H|Ge1Si1|Br at +2.5% strain with 5×10¹² electrons per cm² was studied in VASP (PBE, rigid bands), where its Stark-induced change in the band gap equals -3 meV.